Simulation summary

formula	system	functional	remark	result
gaseous MnH(CO)4⁺	quartet, cation of: tetracarbonylhydridomanganese	ωB97X-D3(BJ)	a ground state's spin is unsure	Mn-H distance 1.564 Å; shortest Mn-C distance (center to ligand) 1.988 Å; longest Mn-C distance (center to ligand) 2.245 Å; smallest C-Mn-C angle 98 degrees; largest C-Mn-C angle 146 degrees; smallest C-Mn-H angle 78 degrees
gaseous MnH(CO)	name: carbonylhydridomanganese	ωB97X-D3(BJ)	-	Mn-H distance 1.677 Å; Mn-C distance 1.956 Å; C-Mn-H angle 180 degrees
gaseous MnH2⁻	quintet, anion of: manganese dihydride	ωB97X-D3(BJ)	-	Mn-H distance (center to ligand) 1.701 Å; H-Mn-H angle 180 degrees